Calculated properties

Compound, Case, Method, Remark, ΔG‡ at 25 °C (maximum rise in G from the reactants or any prior minimum) [kJ mol⁻¹]
the aqueous cleavage of the Si-N bond of Si(NH2)(OH)2-NH2 (a cluster model of silicon nitride) by HF2⁻ with NH4⁺, "3 further explicit waters, etchant at 1 mol/L, its parts already together, an alternative to the lowest path found, associative path", ωB97M-V/SMD//B3LYP-D4, this method missed its lab check; ωB97M-V's Si-N barriers are far below those from measured etch rates, 24.7